DFT results

We ran LDA on the Ga_{Cd} defect in CdInAlO4 (R3m, #160) (sublattice concentration 1/4) and found that its computed largest eigenvalue gap in the neighborhood of the Fermi level is 1.012 eV and its computed E_LUMO − E_HOMO is 0.000 eV. When K4Se3S3 (P1, #1) is calculated with PET-MAD-S 1.6 (machine-learned potential), the ΔE_f is -0.96 eV per atom. We ran PBEsol on In2PAs(110) surface (I-42d, #122) (12.9 Å thin film) (remark: doubtful: it includes the strain energy of another functional's geometry) and found that its surface formation energy is 0.60 J/m². When CuCoAl2 (P4/mmm, #123) is calculated with LDA, the lattice parameter a is 2.816 angstrom, the c-axis lattice parameter is 5.909 angstrom, the ρ_calc is 6.254 g/cc, the average nearest-neighbor distance ⟨d_NN⟩ is 2.454 angstrom and the smallest interatomic separation is 2.428 angstrom. When In3AsSb2(010) surface (Imm2, #44) (20.3 Å thin film) is calculated with PBE+D4 (remark: doubtful: it includes the strain energy of another functional's geometry), the surface formation energy is 0.55 J/m². When L10 FeNi (P4/mmm) is calculated with PBE, the ρ_calc is 8.410 g/cc, the average nearest-neighbor distance ⟨d_NN⟩ is 2.514 angstrom, the average bond length from Ni to its 12 closest atoms is 2.519 angstrom and the average bond length from Fe to its 12 closest atoms is 2.519 angstrom. In experiments on FeNi (tetrataenite, P4/mmm), the density is 8.28 g/cm³. We ran LDA on Li6FeNiN4 (I222, #23) and found that its lattice parameter a is 4.647 angstrom, its b-axis lattice constant is 4.683 angstrom and its c-axis lattice parameter is 9.255 angstrom. We ran PBE+D3(BJ) on GeSSe (P3m1, #156) and found that its V/N is 20.7 Å3/atom.